When the monoclinic polymorph of HfO2 (space group P21/c) (on a (001) polar-phase template at +2% epitaxial strain, each phase in its own minimum-energy orientation) is calculated with r2SCAN (remark: not checked against measurements), the energy relative to the polar orthorhombic Pca2_1 film is -95.2 meV per formula unit. When the antipolar Pbca phase of HfO2 with 6.25% Ti substitution on the cation sublattice (ε_xx = ε_yy = 0% referred to the polar phase's (111) plane, this phase's own lowest-energy orientation, one SQS realization, Hf30Ti2O64) is calculated with r2SCAN (remark: not checked against measurements), the energy relative to the polar orthorhombic Pca2_1 film is -11.4 meV per formula unit. When polar orthorhombic (Pca21) Hf0.5Zr0.5O2 (clamped to the polar phase's (111) plane at -1% biaxial strain, in its own lowest orientation, one quasi-random Hf16Zr16O64 cell) is calculated with PBEsol (remark: not checked against measurements), the energy relative to the polar orthorhombic Pca2_1 film is 0.0 meV per formula unit. When monoclinic (P21/c) HfO2 with Si on 6.25% of the cation sites (clamped to the polar phase's (001) plane at +1% biaxial strain, in its own lowest orientation, one quasi-random Hf30Si2O64 cell) is calculated with r2SCAN+rVV10 (remark: not checked against measurements; the polar phase is strongly distorted), the energy relative to the polar orthorhombic Pca2_1 film is -44.0 meV per formula unit. We ran PBEsol on Hf0.5Zr0.5O2:Ca (Pca2₁, 3.12% cation-site substitution, 1.56% of O sites vacant for charge balance) (ε_xx = ε_yy = -1% referred to the polar phase's (001) plane, this phase's own lowest-energy orientation, one SQS realization, Zr16Hf15CaO63) (remark: not checked against measurements) and found that its energy relative to the polar orthorhombic Pca2_1 film is 0.0 meV per formula unit. When tetragonal P42/nmc ZrO2 with Sr substituting 3.12% of the cation sites and charge-compensating vacancies on 1.56% of the O sites (ε_xx = ε_yy = -2% referred to the polar phase's (111) plane, this phase's own lowest-energy orientation, one SQS realization, Zr31SrO63) is calculated with r2SCAN (remark: the same calculation in r2SCAN+rVV10 missed its lab check; the tetragonal cell has distorted in this method), the energy relative to the polar orthorhombic Pca2_1 film is -4.8 meV per formula unit. When the antipolar Pbca phase of Hf0.5Zr0.5O2 with Al substituted on 6.25% of the cation sites and 1.56% of the O sites vacant for charge compensation (ε_xx = ε_yy = -3% referred to the polar phase's (001) plane, this phase's own lowest-energy orientation, one SQS realization, Hf15Zr15Al2O63) is calculated with HSE06 on r2SCAN+rVV10 geometries (remark: not checked against measurements), the energy relative to the polar orthorhombic Pca2_1 film is -62.3 meV per formula unit. We ran r2SCAN+rVV10 on HfO2:Ba (Pca2₁, 3.12% cation-site substitution, 1.56% of O sites vacant for charge balance) (ε_xx = ε_yy = 0% referred to the polar phase's (001) plane, this phase's own lowest-energy orientation, one SQS realization, Hf31BaO63) (remark: not checked against measurements) and found that its energy relative to the polar orthorhombic Pca2_1 film is 0.0 meV per formula unit. We ran PBEsol on P21/c Hf0.5Zr0.5O2 with 6.25% of the cations replaced by Ti (ε_xx = ε_yy = -2% referred to the polar phase's (111) plane, this phase's own lowest-energy orientation, one SQS realization, Hf15Zr15Ti2O64) (remark: not checked against measurements; the monoclinic phase is strongly distorted) and found that its energy relative to the polar orthorhombic Pca2_1 film is -11.0 meV per formula unit. When monoclinic HfO2 (P21/c) missing 1.56% of its O atoms, with the resulting vacancies uncompensated (constrained to polar-phase (111) (ε_biaxial = 0%), own most stable orientation, Hf32O63 per cell) is calculated with HSE06 on r2SCAN+rVV10 geometries (remark: not checked against measurements; the monoclinic phase is strongly distorted), the energy relative to the polar orthorhombic Pca2_1 film is 13.6 meV per formula unit. When Mg-substituted m-phase HfO2 (P21/c) with a Mg cation fraction of 3.12% and a compensating O-vacancy fraction of 1.56% (ε_xx = ε_yy = +1% referred to the polar phase's (111) plane, this phase's own lowest-energy orientation, one SQS realization, Hf31MgO63) is calculated with r2SCAN+rVV10 (remark: not checked against measurements), the energy relative to the polar orthorhombic Pca2_1 film is 24.8 meV per formula unit. We ran PBEsol on ZrO2:Mg (Pca2₁, 3.12% cation-site substitution, 1.56% of O sites vacant for charge balance) (ε_xx = ε_yy = -2% referred to the polar phase's (111) plane, this phase's own lowest-energy orientation, one SQS realization, Zr31MgO63) (remark: not checked against measurements) and found that its energy relative to the polar orthorhombic Pca2_1 film is 0.0 meV per formula unit.